Compound  System  Functional  Remark  Result
TaI5* dissociation to TaI4* + I* over Al-precovered, Al-terminated Al3Ta(110) (17.2 adatoms/nm²)  A = 1.4 nm²  optB88-vdW//rev-vdW-DF2  the same calculation in rev-vdW-DF2 missed its lab check on clean surfaces' barriers; the surface itself rearranges  E_a from the adsorbed reactant 0.24 eV
reaction WH2Cp2(g) + 4 CH3CH2OH(g) → W(s) + 4 CH3CHO(g) + 5 C2H4(g)  -  rev-vdW-DF2  this method missed its lab check, putting depositions too far uphill  ΔE_elec of reaction 3.13 eV; Δ_rG at 200 °C, p_i = 1 bar for every gas -0.73 eV; Δ_rG at 300 °C, p_i = 1 bar for every gas -1.44 eV; Δ_rG at 400 °C, p_i = 1 bar for every gas -2.14 eV